DFT results

Compound	Space group	Case	Functional	Result	experiment
W2Mo8AlNi	P-1	-	PET-OMat-S (machine-learned potential)	average volume per atom 15 Å3/atom	-
Ge4MnNi3Y2	P-4m2	-	DFT-r2SCAN	net spin moment 0.4 μ_B/atom	-
C2P2Ti3V	P-3m1	-	DFT-HSE06	calculated energy band gap 0.0 eV	-
AuCuIn2Sn4	P3m1	-	PET-MAD-S 1.6 (machine-learned potential)	G_VRH 14.97 GPa; E_VRH 41.44 GPa; elastic stiffness coefficient c11 83.66 GPa; elastic stiffness coefficient c12 48.66 GPa; elastic stiffness coefficient c13 47.62 GPa; elastic stiffness coefficient c33 83.21 GPa	-
HfGeSi2O8	P3	-	DFT-PBEsol	conduction-band effective mass 0.65 mₑ	-
NaRhS2	P-3m1	-	DFT-r2SCAN	average volume per atom 18 Å3/atom	-
O6PtSb2Sr	R3	-	r2SCANh	calculated smallest direct gap 2.312 eV	-
CoFe5Pd4	Cmmm	-	DFT-PBEsol	ρ 9.942 g/cm3; mean nearest-neighbour distance 2.568 Å; cell length a 3.761 Å; cell parameter along the b axis 18.57 Å; unit-cell parameter c 3.653 Å; average nearest-neighbor distance at the 12-coordinate Pd site 2.635 Å	-
CoHf3SSeTi3	P-6	+0.8% biaxial strain in the (0001) plane	PBEsol+DMFT	largest long-lived d-shell local moment in the paramagnetic state 0.143 μ_B; highest instantaneous on-site magnetic moment of the d electrons 1.615 μ_B; m*/m_band 1.148	-
Ti4Mo3	Cm	-1% biaxial strain in the (010) plane	DFT-PBEsol	DOS near E_F (about ±0.2 eV) 1.171 states/eV per atom; strain energy 2.755 meV atom⁻¹; average in-plane stress (tensile positive) -2.905 GPa	-
C4Cr2MoTa	Pmm2	Pmm2 order with 44% unlike pairs	DFT-r2SCAN	cell length a 2.863 Å; cell parameter along the b axis 5.511 Å; unit-cell parameter c 4.895 Å; ρ 9.223 g/cm3; mean nearest-neighbour distance 2.098 Å	-
Ag3Pt6Ru	P3m1	-	DFT-PBEsol	average volume per atom 15 Å3/atom	-
Li2MgNa2Te4Zn	Cm	-	r2SCAN+rVV10	average volume per atom 27 Å3/atom	-
Co2Ga2HfIr2Mn	P-4m2	-	PET-OMat-S (machine-learned potential)	incompressibility 188 GPa	-
NSn4	Cmce	-	MACE-MPA-0 (machine-learned potential)	average volume per atom 23 Å3/atom	-
Nb2O5	C2/m	+3.38% shear strain between [100] and [010]	DFT-HSE06	calculated smallest direct gap 4.273 eV; reciprocal of the direction-averaged inverse hole effective mass 1.182 mₑ; strain energy 2.417 meV atom⁻¹; σ_shear 1.296 GPa	unstrained Nb2O5 (orthorhombic, Pbam): band gap = 3.5 eV